Simulation summary

aluminum arsenide AlAs, tantalum replacing aluminum by DD-RSH-CAM → zero-phonon line for electron capture in charge state +1 1.20 eV, Franck–Condon relaxation energy on electron trapping by the +1 charge state 0.15 eV, average phonon energy for electron capture in charge state +1 38 meV, Huang–Rhys factor (lower bound) for electron capture in the +1 charge state 3.9, classical barrier for nonradiative electron capture in the +1 charge state 1.86 eV, PL band maximum ħω_max for radiative capture of a CBM electron in charge state +1 1.05 eV